Computed values

r²SCAN+U predicts that AlMnLaO4 (space group I4mm, No. 107) has a maximum local magnetic moment of 4.17 μB, a Js of 0.00 T and an energy of the lowest non-ferromagnetic order relative to the ferromagnetic state of -13 meV per magnetic atom.

r²SCAN+U gives Cs2Fe2HfO11P2 (space group R32, No. 155) a maximum local magnetic moment of 3.64 μB, a Js of 0.00 T and an energy of the lowest non-ferromagnetic order relative to the ferromagnetic state of -314 meV per magnetic atom.